Simulation summary

When La<sub>4</sub>SnPbO<sub>10</sub> (space group P2/m) (+4.5% strain along the [010] axis, no transverse cell relaxation) is calculated with DFT-r2SCAN, the m<sub>e</sub>* is 0.44 m₀.
When HfZrMo<sub>4</sub>O<sub>16</sub> (space group C2) (at a pressure of 5 GPa) is calculated with DFT-PBEsol (remark: doubtful), the m<sub>e</sub>* is 2.04 m₀.
We ran AM05 on LiCu<sub>3</sub>ZrTe<sub>4</sub> (space group P-43m) and found that its m<sub>e</sub>* is 0.90 m₀.
When Cd2BiPO6 (space group Cmc21) is calculated with DFT-HSE06, the m<sub>e</sub>* is 1.07 m₀.
When Al<sub>6</sub>BAs<sub>7</sub> (space group R3m) is calculated with DFT-PBEsol, the m<sub>e</sub>* is 0.10 m₀.
We ran rVV10 on Kr (space group P6<sub>3</sub>/mmc) (uniaxial [1-100] strain of +1%) and found that its m<sub>e</sub>* is 0.43 m₀. When unstrained Kr (solid, Fm-3m) is measured, the electron mass is 0.5 m_e (from Wannier series of methyl iodide impurity, impurity absorption spectra).
When ZrSnS<sub>2</sub>Se<sub>2</sub> (space group P3m1) (+2.4% (0001) biaxial strain) is calculated with DFT (LDA), the m<sub>e</sub>* is 0.44 m₀.
We ran GAM on Cu<sub>2</sub>MgSnS<sub>2</sub>Se<sub>2</sub> (space group C2) and found that its m<sub>e</sub>* is 0.11 m₀.
We ran DFT (LDA) on cinnabar-type HgSe (space group P3<sub>2</sub>21) (+3.6% [11-20]/[1-100] shear strain) and found that its m<sub>e</sub>* is 1.20 m₀. In the lab, unstrained HgSe (zinc blende, F-43m) shows an electron mass of 0.03 m_e.
We ran DFT-HSE06 on C<sub>7</sub>H<sub>10</sub>Se<sub>5</sub> (space group P1) (remark: doubtful) and found that its m<sub>e</sub>* is 3.38 m₀.
We ran DFT-HSE06 on K2Li2HfS4 (space group C2/m) (+2.25% shear strain between [010] and [001]) (remark: doubtful) and found that its m<sub>e</sub>* is 0.53 m₀.
When Cd2Zn2Se3Te (space group C2) (-0.5% biaxial strain in the (001) plane) is calculated with DFT-PBEsol, the m<sub>e</sub>* is 0.07 m₀.
We ran DFT-PBEsol on Al<sub>4</sub>ZrGeO<sub>10</sub> (space group Amm2) and found that its m<sub>e</sub>* is 0.54 m₀.
When Hf<sub>3</sub>Si<sub>5</sub>C<sub>8</sub> (space group P3m1) is calculated with SCAN (remark: doubtful: the smearing may have much effect on the result), the m<sub>e</sub>* is 0.86 m₀.
When cubic WO<sub>3</sub> (at a pressure of 5 GPa) is calculated with GLLB-SC (remark: doubtful), the m<sub>e</sub>* is 0.35 m₀. Measurements on WO3 (P21/c) at ambient pressure find an electron mass of 0.9 m_e (298 K, approximate value).
When Ag<sub>3</sub>Cu<sub>3</sub>P<sub>2</sub>S<sub>8</sub> (space group P1) is calculated with DFT-r2SCAN, the m<sub>e</sub>* is 0.24 m₀.
When FrKMnF5 (space group Pmmm) is calculated with DFT-HSE06 (remark: doubtful), the m<sub>e</sub>* is 8.28 m₀.
We ran DFT-r2SCAN on CaGa<sub>2</sub>SiO<sub>6</sub> (space group Cc) and found that its m<sub>e</sub>* is 0.38 m₀.
When alpha-NiMoO<sub>4</sub> (+1.6% (100) biaxial strain) is calculated with r2SCAN+rVV10, the m<sub>e</sub>* is 1.92 m₀.
When CdSbO<sub>2</sub>F (space group P2<sub>1</sub>/m) (uniaxial [010] strain of +1%) is calculated with r2SCAN+D3(BJ), the m<sub>e</sub>* is 1.29 m₀.
We ran DFT (LDA) on lithium aluminum selenide (space group I-42d) ([100] axis strained uniaxially by -1.6%) and found that its m<sub>e</sub>* is 0.38 m₀.
When PF<sub>3</sub> (space group Ama2) (at a pressure of 4 GPa) is calculated with r2SCAN+D3(BJ) (remark: doubtful), the m<sub>e</sub>* is 2.37 m₀.
When Hf2SnGeO8 (space group Cmmm) (on the lattice of Hf2TiGeO8) is calculated with r2SCAN+rVV10, the m<sub>e</sub>* is 0.39 m₀.
When InF<sub>3</sub> (space group R-3c) (lattice parameters set to IrF<sub>3</sub> values) is calculated with mBJ, the m<sub>e</sub>* is 0.62 m₀.